Task: estimate the HSE06 on r2SCAN geometries result for 3C-SiC (space group F-43m) doped with 1.5×10²¹ cm⁻³ Zn occupying 3.12% of the C sites (periodic charge-neutral doping, pristine r2SCAN lattice constants, SOC not included) (remark: not checked against measurements; the valence band edge is ill-defined).
Answer: energy of the lowest majority-spin VBM-derived level relative to the undoped VBM -0.284 eV, spectral weight of the lowest component of the split valence band maximum in the majority-spin channel 78 %, doping-induced energy shift of the second-lowest VBM sublevel, majority spin 1.507 eV and host VBM character of the second-lowest VBM-derived majority-spin level 18 %

Task: estimate the r2SCAN-D4/SMD//B3LYP-D4 result for the aqueous cleavage of the Si-O bond of Si(OH)3-OB(OH)3⁻ (a cluster model of borosilicate glass) by two HF (3 extra explicit H2O, [preassociated etchant] = 1 M, associative mechanism) (remark: this method missed its lab check).
Answer: G_rel of the product complex (25 °C, reference: infinitely separated reactants) -31.2 kJ/mol

Task: estimate the r2SCAN+rVV10 result for the band of the antisymmetric La-O stretch of O bonded to three La and Si (mixed with the skeletal bend at Si bonded to three C and O; skeletal bend at La bonded to six O; one mode per cell) at the reacting site after the step O-H* + SiMe3(NMe2) → O-SiMe3* + HNMe2 on hydroxylated hexagonal La2O3(0001) with 10.0 × 10¹⁴ OH per cm² (cell covering 1.2 square nanometres) (remark: one of several forms of this termination; the product may have lower forms; less sure, as it couples to atoms that were held).
Answer: relative weight of the specified vibration in the band 45 %

Q: What does rev-vdW-DF2 give for ZrCpCl3 adsorbed on Al-terminated D023-ZrAl3(110) (remark: this method missed its lab check)?
A: The Ead (negative = bound) is -1.64 eV and the energy of formation from Zr(s), CH4(g), HCl(g) and H2(g) is -1.25 eV.

Q: What does r2SCAN+rVV10//rev-vdW-DF2 give for HCHO* → CH2* + O* on Mo(110) precovered with 10.7 O/nm² (1.12 nm² of surface per periodic cell) (remark: the same calculation in rev-vdW-DF2 missed its lab check on clean surfaces' barriers; the layer has a lower arrangement that the search missed; any barrier to entering the layer is left out)?
A: The transition-state energy relative to the gas-phase reactant is -1.31 eV.

Task: estimate the r2SCAN+rVV10 result for the reaction HCl(g) → Cl(surface) + 1/2 H2(g) on rearranged form of bare β-Si3N4(0001), after adsorbing 9.3 Cl per nm² (1.50 nm² cell) (remark: not checked against measurements; a rebuilt layer, which a real surface needn't reach; its edge-sharing tetrahedra may be unusually reactive).
Answer: mean energy change of the reaction on going from zero to this coverage -0.81 eV

Task: estimate the hybrid DFT (HSE06) result for As on Ga's site with added H near the interface of Al2O3 on cation-terminated In0.5Ga0.5As(001) (3.1 Å into the In0.5Ga0.5As from interface 1, the upper cation-terminated (001) face of In0.5Ga0.5As against Al2O3) (remark: one site in one model; the passivant doesn't stay bonded at the defect; not checked against measurements).
Answer: energy gain on capture of a free H atom (positive if bound) without change of the charge state +1 2.06 eV, Eb vs. free H atom (EF = EV of In0.5Ga0.5As, positive when bound) 1.83 eV and energy released on binding a free H atom with the Fermi level in the middle of the In0.5Ga0.5As band gap 2.06 eV

Task: estimate the RPBE//r2SCAN+rVV10 result for OH-covered Si(111), one OH per surface Si, after OH→F exchange of 7.8 groups per nm² (simulation cell with a 1.15 nm² cross-section parallel to the surface) (remark: r2SCAN+rVV10 missed its lab check on level shifts).
Answer: vacuum level shift relative to the unmodified surface, referenced to the electrostatic potential deep in the slab 2.19 eV

Task: estimate the PBEsol on r2SCAN+rVV10 geometries result for rutile-type TiO2 with 1 Dy and 1 Ta substituted on the Ti sublattice per 16-formula-unit cell (lowest-energy arrangement identified, zero stress, space group Cm (No. 8), axes of the ideal rutile cell with a ≤ b) (remark: not checked against measurements; the rutile cell can't hold a distortion that may lower it).
Answer: ⟨Z*aa⟩ of Ta 7.42 e, avg. Ta Born effective charge (BEC, bb component) 7.42 e, Born effective charge along c averaged over all Ta ions 8.60 e, ⟨Z*aa⟩ of O -3.06 e, avg. O Born effective charge (BEC, bb component) -3.06 e and Born effective charge along c averaged over all O ions -3.64 e

Q: What does hybrid DFT (HSE06) give for a silicon vacancy near the interface of SiO2 with the (001) surface of relaxed Si0.25Ge0.75 (1.0 Å into the Si0.25Ge0.75 from interface 1, at a site bonded to 1 Ge + 1 O + 2 Si) (remark: one site in one model; the defect moves or rebonds away from this site; its rebonding leaves an atom further out short of a bond)?
A: The total spin magnetization in charge state -3 is 1 Bohr magnetons, the d_min(O-Ge) across the vacancy, q = -3 is 1.87 Å and the highest Hirshfeld atomic spin density, on Ge, q = -3 is 0.23 Bohr magnetons.

Q: What does DD-PBE0 on HSE06 geometries give for a titanium atom occupying a hafnium lattice site paired with a silicon atom occupying a hafnium lattice site (TiHf–SiHf) in monoclinic hafnium(IV) oxide (charge +1, spin 1/2, about C1 symmetry, nucleus: Hf with 7 O at 2.05 to 2.23 Å, 3.71 Å from the atom with the most spin) (remark: a lower, rearranged state exists; the isotropic part lacks core polarization)?
A: The isotropic component of the ¹⁷⁷Hf hyperfine tensor is -8.10 MHz and the ¹⁷⁷Hf anisotropic hyperfine parameter b (A∥ = a + 2b) is 0.26 MHz.

Task: estimate the r2SCAN+rVV10 result for a bilayer of GaSe-type Ga2SeTe (Se-Ga-Ga-Te from the bottom) on GaSe-type Ga2SeTe (Te-Ga-Ga-Se from the bottom) sliding from AbbA BaaB to AbbA CbbC stacking (atomic planes listed from the bottom, A/B/C for anions and a/b/c for cations) (remark: not checked against measurements; the shear stress is rough).
Answer: peak interlayer shear stress (out of AbbA CbbC stacking) 351 MPa

Task: estimate the DFT-PBEsol result for the clean GaN(10-10) surface with an adsorbed Fe_5 cluster (unreacted with the surface) (remark: the same calculation in r2SCAN+rVV10 missed its lab check).
Answer: E(heaped or upright) − E(flat-lying) 0.63 eV

Q: What does HSE06-D3(BJ)//r2SCAN+rVV10 give for the reaction Sb(CH3)3(g) → Sb(CH3)2* + CH3* (dissociative adsorption) at the two atoms of one dimer (bare As and bare As) on clean (001) surface of GaAs in the c(4×4)β structure (central member of a block of dimers, supercell area 1.28 nm²) (remark: r2SCAN+rVV10 missed its lab check on barriers; one fragment hasn't reached its own site)?
A: The Ea (relative to the adsorbed state) is 2.46 eV, the transition state energy with respect to the isolated reactants is 1.70 eV and the energetic span of the reaction path (largest rise from any state to a later one) is 2.46 eV.

Q: What does HSE06 (relaxed in HSE06) give for oxygen vacancy in amorphous mixed In–Zn oxide, metal ratio In:Zn = 5:1 (site average) (remark: a learned potential made the glass; not checked against measurements; the RPA puts such levels lower in energy; some of its traps are shallow in r2SCAN, and may ionise in a larger cell; leaves out sites that trap nothing; at some sites another trap is over 1 eV lower)?
A: The (2+/0) transition level below the conduction band is -0.61 eV.

Task: estimate the PBEsol in Quantum ESPRESSO on r2SCAN+rVV10 geometries result for a polar Pca2_1 ZrO2(001) slab between the (111) faces of two aluminum electrodes shorted together (film: 8 cation layers, single domain, electrodes: FCC Al strained to film, interfaces: abrupt, polarization reference: cubic fluorite) (remark: not checked against measurements; the electrode is strained by up to 6.5%).
Answer: normal component of the electric field within the film (negative if directed against the polarisation) 1.3 MV/cm

Task: estimate the rev-vdW-DF2 result for substitutional Nb at a site 4.2 Å below the Ru(0001) surface.
Answer: height of Nb relative to the top atomic plane of the clean surface -4.18 Å, off-site displacement of Nb 0.02 Å, Nb–Ru nearest-neighbour distance 2.68 Å, atoms-in-molecules (AIM) charge of niobium 1.18 e and Δr_max (host atoms) 0.06 Å

Task: estimate the transition-state theory on RPBE with r2SCAN+rVV10's prefactor result for a single manganese adatom at an A-type step, with its square microfacet, on Ag(111) (remark: the same calculation in r2SCAN+rVV10 missed its lab check on barriers; the adatom is metastable, as it's lower once it enters or rearranges the surface; the prefactor is assumed, and may be tenfold off).
Answer: Γex per path for step descent at 25 °C 1.8e+10 s⁻¹ and Γex per path for step descent at 100 °C 4.4e+10 s⁻¹

Q: What does DFT (r2SCAN) give for a Ga atom (bonded to 4 O; 3.79 Å from the defect) at an O vacancy with one H 4.0 Å away (charge -1; as H on metal; the missing O was bonded to 1 Ga and 2 Zn; the metals nearest to the vacant site are Zn at 1.4 Å, Zn at 1.7 Å, Ga at 2.1 Å, Ga at 3.1 Å and Zn at 3.2 Å) in amorphous Ga-Zn oxide (Ga:Zn = 1:2) (remark: such values missed their lab check; a learned potential made the glass; metals trap two of the electrons, and in HSE06 such forms are almost never as stable as charge +1)?
A: The ⁷¹Ga NMR quadrupolar coupling parameter C_Q is -18.6 MHz and the EFG asymmetry parameter η is 0.66.

Task: estimate the r2SCAN+rVV10 result for a loss peak (mostly the O-H stretch of weakly hydrogen-bonded OH bonded to two Zn) in the infrared difference spectrum (after less before, reacting groups only, field normal to the surface, 20 cm-1 line width) of the step O-H* + O-MoO2Cl* → (O)2MoO2* + HCl (earlier: MoO2Cl2 binds at O-H and loses Cl as HCl) on a-InGaZnO4 surface at a coverage of 6.9 OH/nm² (cell covering 1.2 square nanometres) (remark: not checked against measurements; one small patch, and a learned potential made the glass; the product may have lower forms).
Answer: per-cell reduction in infrared intensity IIR, from peak height as a single-line equivalent 39 km/mol

Task: estimate the DFT-PBEsol result for wurtzite ZnO co-doped with Li (16.7% of cation sites) and In (16.7% of cation sites) (stress-free, single Zn32Li8In8O48 special quasirandom structure, collective polarization reversal through the hexagonal-BN-like intermediate) (remark: the same calculation in r2SCAN+rVV10 missed its lab check; real films switch at far lower fields).
Answer: intrinsic switching field from the maximum slope of the energy path, forward 8.8 MV/cm and intrinsic coercive field from max. dE/dP along the path, backward switching 8.0 MV/cm

Task: estimate the r2SCAN+rVV10 result for a surface O atom (bonded to Si, and to Si of the adsorbate; 0.3 Å below the adsorbate-free surface's top heavy atom; one of 2 alike) beside the adsorbed product of the step O-H* + O-SiF3* → (O)2SiF2* + HF (earlier: SiF4 binds at O-H and loses F as HF) on a-SiO2 with OH coverage of 4.1 nm⁻² (θ = 0.69 nm⁻²) (remark: one small patch, and a learned potential made the glass; the surface is metastable, as it has a lower form; the product may have lower forms).
Answer: internuclear distance of the oxygen-silicon bond 1.63 Å and r(O_surf–Si_ads) 1.61 Å

Task: estimate the LDA on r2SCAN+rVV10 geometries result for a free-standing (100) film of 6 cation layers cut from polar orthorhombic (Pca21) HfO2 (polar axis c, 1×2 cell, bare, doped with 1 Al for Hf and 1 F for O per 51 Å² cell, dopants in the outermost cation layer) (remark: the same calculation in r2SCAN+rVV10 missed its lab check; the doped film is only metastable with the dopants in the middle; includes a rearrangement of a face with the dopants in the middle).
Answer: energy of segregation from the centre of the film (negative if exothermic) -1.402 eV per Al

Task: estimate the rev-vdW-DF2//r2SCAN+rVV10 result for the reaction O-H* + O-Mg(OH)* → (O)2Mg* + H2O (condensation; following O-H* + MgCp2 → O-Mg(C5H5)* + CpH and then O-Mg(C5H5)* + H2O → O-Mg(OH)* + CpH; the grafted Mg is bonded to one O and two OH of the surface) on hydroxylated MgO(111), with 13.1 bridging OH per nm² (calculated in a cell of 0.91 square nanometers) (remark: not checked against measurements; other bonds change too; the saddle may be that of another motion).
Answer: overall barrier Eb (biggest climb from any state to a downstream state, up to and including desorption) 2.20 eV